## GeBiSbTe4, two-dimensional (2D) nanosheet
HSE06@PBE results
calculated energy band gap: 0.8 eV